{"formula": "Ta2MoIr", "sg": "P4/mmm", "xc": "r2SCAN", "unscreened plasma energy of the conduction electrons [eV]": 5.36, "minimum unscreened plasma energy over polarizations [eV]": 4.97, "lowest plasmon energy [eV]": 16.40, "solar absorptivity of the opaque material [%]": 39, "T_lum (film thickness 10 nm) [%]": 11, "width of the hyperbolic region [eV]": 0.00}
{"formula": "RhIr3", "sg": "Cmmm", "xc": "r2SCAN", "unscreened plasma energy of the conduction electrons [eV]": 9.95, "minimum unscreened plasma energy over polarizations [eV]": 9.86, "Q_LSP (−ε′/ε″) at 633 nm": 0.67, "solar absorptivity of the opaque material [%]": 19, "T_lum (film thickness 10 nm) [%]": 9, "width of the hyperbolic region [eV]": 0.00}
{"formula": "Pd2InSi", "sg": "Pmmn", "xc": "r2SCAN", "unscreened plasma energy of the conduction electrons [eV]": 5.65, "minimum unscreened plasma energy over polarizations [eV]": 4.73, "lowest plasmon energy [eV]": 10.86, "Q_LSP (−ε′/ε″) at 633 nm": 0.09, "solar absorptivity of the opaque material [%]": 37, "T_lum (film thickness 10 nm) [%]": 26}
{"formula": "La2RhCu3Ge4", "sg": "P-4m2", "xc": "r2SCAN", "unscreened plasma energy of the conduction electrons [eV]": 4.06, "minimum unscreened plasma energy over polarizations [eV]": 3.34, "lowest plasmon energy [eV]": 14.86, "Q_LSP (−ε′/ε″) at 633 nm": 0.08, "solar absorptivity of the opaque material [%]": 41, "T_lum (film thickness 10 nm) [%]": 27}
{"formula": "Zr2Ga", "sg": "P63/mmc", "xc": "r2SCAN", "unscreened plasma energy of the conduction electrons [eV]": 4.14, "minimum unscreened plasma energy over polarizations [eV]": 3.37, "lowest plasmon energy [eV]": 16.29, "solar absorptivity of the opaque material [%]": 46, "T_lum (film thickness 10 nm) [%]": 22, "width of the hyperbolic region [eV]": 0.00}
{"formula": "YRh4Al3", "sg": "R-3m", "xc": "r2SCAN", "unscreened plasma energy of the conduction electrons [eV]": 3.97, "minimum unscreened plasma energy over polarizations [eV]": 2.86, "lowest plasmon energy [eV]": 17.14, "Q_LSP (−ε′/ε″) at 633 nm": 0.03, "solar absorptivity of the opaque material [%]": 45, "T_lum (film thickness 10 nm) [%]": 26}
{"formula": "Pd4PtCu3", "sg": "Pmma", "xc": "r2SCAN", "unscreened plasma energy of the conduction electrons [eV]": 3.49, "minimum unscreened plasma energy over polarizations [eV]": 2.67, "Q_LSP (−ε′/ε″) at 633 nm": 0.60, "solar absorptivity of the opaque material [%]": 30, "T_lum (film thickness 10 nm) [%]": 23, "width of the hyperbolic region [eV]": 0.00}
{"formula": "Y2Ir3PdGe4", "sg": "P-4m2", "xc": "r2SCAN", "unscreened plasma energy of the conduction electrons [eV]": 3.96, "minimum unscreened plasma energy over polarizations [eV]": 2.08, "lowest plasmon energy [eV]": 18.59, "Q_LSP (−ε′/ε″) at 633 nm": 0.42, "solar absorptivity of the opaque material [%]": 41, "T_lum (film thickness 10 nm) [%]": 36}
{"formula": "ZrPd2Au2", "sg": "C2/m", "xc": "r2SCAN", "unscreened plasma energy of the conduction electrons [eV]": 4.04, "minimum unscreened plasma energy over polarizations [eV]": 3.57, "lowest plasmon energy [eV]": 11.05, "solar absorptivity of the opaque material [%]": 47, "T_lum (film thickness 10 nm) [%]": 18, "width of the hyperbolic region [eV]": 0.00}
{"formula": "Na2PdCl5", "sg": "Cmcm", "xc": "r2SCAN+rVV10", "unscreened plasma energy of the conduction electrons [eV]": 2.35, "minimum unscreened plasma energy over polarizations [eV]": 0.10, "lowest plasmon energy [eV]": 2.58, "interband absorption onset energy [eV]": 7.82, "width of the transparent window on the high-energy side of the plasmon [eV]": 5.24, "solar absorptivity of the opaque material [%]": 67}
{"formula": "Ta2Ni3Pt4", "sg": "C2/m", "xc": "r2SCAN", "unscreened plasma energy of the conduction electrons [eV]": 3.36, "minimum unscreened plasma energy over polarizations [eV]": 2.77, "solar absorptivity of the opaque material [%]": 42, "T_lum (film thickness 10 nm) [%]": 16, "width of the hyperbolic region [eV]": 0.00, "mean imaginary dielectric constant ε₂ due to interband transitions at wavelengths of 800 to 2500 nm": 38}
{"formula": "Hf4NiGe4", "sg": "C2/m", "xc": "r2SCAN", "unscreened plasma energy of the conduction electrons [eV]": 3.12, "minimum unscreened plasma energy over polarizations [eV]": 3.01, "lowest plasmon energy [eV]": 18.64, "solar absorptivity of the opaque material [%]": 49, "T_lum (film thickness 10 nm) [%]": 25, "width of the hyperbolic region [eV]": 0.00}
{"formula": "Zr4As3P", "sg": "P-3m1", "xc": "r2SCAN", "unscreened plasma energy of the conduction electrons [eV]": 2.93, "minimum unscreened plasma energy over polarizations [eV]": 2.21, "lowest plasmon energy [eV]": 18.53, "Q_LSP (−ε′/ε″) at 633 nm": 0.08, "solar absorptivity of the opaque material [%]": 46, "T_lum (film thickness 10 nm) [%]": 31}
{"formula": "HfZn2Ge", "sg": "P4/mmm", "xc": "r2SCAN", "unscreened plasma energy of the conduction electrons [eV]": 6.59, "minimum unscreened plasma energy over polarizations [eV]": 6.16, "lowest plasmon energy [eV]": 16.35, "solar absorptivity of the opaque material [%]": 39, "T_lum (film thickness 10 nm) [%]": 18, "width of the hyperbolic region [eV]": 0.00}
{"formula": "CoInSb", "sg": "F-43m", "xc": "r2SCAN", "unscreened plasma energy of the conduction electrons [eV]": 3.65, "lowest plasmon energy [eV]": 14.60, "solar absorptivity of the opaque material [%]": 46, "T_lum (film thickness 10 nm) [%]": 22, "mean imaginary dielectric constant ε₂ due to interband transitions at wavelengths of 800 to 2500 nm": 28}
{"formula": "Zr5Nb", "sg": "P-62m", "xc": "r2SCAN", "unscreened plasma energy of the conduction electrons [eV]": 3.15, "minimum unscreened plasma energy over polarizations [eV]": 3.01, "lowest plasmon energy [eV]": 9.77, "Q_LSP (−ε′/ε″) at 633 nm": 0.22, "solar absorptivity of the opaque material [%]": 35, "T_lum (film thickness 10 nm) [%]": 15}
{"formula": "Sc3RhC4", "sg": "C2/m", "xc": "r2SCAN", "unscreened plasma energy of the conduction electrons [eV]": 2.08, "minimum unscreened plasma energy over polarizations [eV]": 1.42, "solar absorptivity of the opaque material [%]": 54, "T_lum (film thickness 10 nm) [%]": 28, "mean imaginary dielectric constant ε₂ due to interband transitions at wavelengths of 800 to 2500 nm": 20}
{"formula": "Ta2V3B2", "sg": "C2/m", "xc": "r2SCAN", "unscreened plasma energy of the conduction electrons [eV]": 4.33, "minimum unscreened plasma energy over polarizations [eV]": 3.37, "lowest plasmon energy [eV]": 22.68, "solar absorptivity of the opaque material [%]": 43, "T_lum (film thickness 10 nm) [%]": 21, "width of the hyperbolic region [eV]": 0.00}
{"formula": "Ba2Au3Zn2", "sg": "Cmcm", "xc": "r2SCAN", "unscreened plasma energy of the conduction electrons [eV]": 3.17, "minimum unscreened plasma energy over polarizations [eV]": 3.04, "lowest plasmon energy [eV]": 8.36, "Q_LSP (−ε′/ε″) at 633 nm": 0.62, "solar absorptivity of the opaque material [%]": 38, "T_lum (film thickness 10 nm) [%]": 37}
{"formula": "ScMgZr6", "sg": "Amm2", "xc": "r2SCAN", "unscreened plasma energy of the conduction electrons [eV]": 2.20, "minimum unscreened plasma energy over polarizations [eV]": 2.00, "lowest plasmon energy [eV]": 14.49, "Q_LSP (−ε′/ε″) at 633 nm": 0.03, "solar absorptivity of the opaque material [%]": 38, "T_lum (film thickness 10 nm) [%]": 19}
{"formula": "Ca4Pt3Bi8", "sg": "P-4m2", "xc": "r2SCAN+rVV10", "unscreened plasma energy of the conduction electrons [eV]": 4.40, "minimum unscreened plasma energy over polarizations [eV]": 1.69, "lowest plasmon energy [eV]": 13.25, "Q_LSP (−ε′/ε″) at 633 nm": 1.5, "solar absorptivity of the opaque material [%]": 30, "T_lum (film thickness 10 nm) [%]": 45}
{"formula": "PdTe2Se2", "sg": "C2/m", "xc": "r2SCAN+rVV10", "unscreened plasma energy of the conduction electrons [eV]": 3.11, "minimum unscreened plasma energy over polarizations [eV]": 2.63, "lowest plasmon energy [eV]": 15.93, "Q_LSP (−ε′/ε″) at 633 nm": 0.25, "solar absorptivity of the opaque material [%]": 47, "T_lum (film thickness 10 nm) [%]": 35}
{"formula": "Ba2Ni2Si", "sg": "R-3m", "xc": "r2SCAN+rVV10", "unscreened plasma energy of the conduction electrons [eV]": 3.52, "minimum unscreened plasma energy over polarizations [eV]": 1.60, "lowest plasmon energy [eV]": 9.95, "Q_LSP (−ε′/ε″) at 633 nm": 0.07, "solar absorptivity of the opaque material [%]": 48, "T_lum (film thickness 10 nm) [%]": 38}
{"formula": "La2CuIn8", "sg": "P4/mmm", "xc": "r2SCAN", "unscreened plasma energy of the conduction electrons [eV]": 4.72, "minimum unscreened plasma energy over polarizations [eV]": 3.84, "lowest plasmon energy [eV]": 11.92, "Q_LSP (−ε′/ε″) at 633 nm": 0.74, "solar absorptivity of the opaque material [%]": 28, "T_lum (film thickness 10 nm) [%]": 20}